First-principles data

[DFT-r2SCAN] Ba₄AgAu₂ in Pnma: calculated Eg (with SOC) = 0.00 eV
[DFT-r2SCAN] Fr2KGa9 in I-4m2: mean Fr Bader volume = 37.0 Å3, mean K Bader volume = 21.8 Å3, mean Ga Bader volume = 23.8 Å3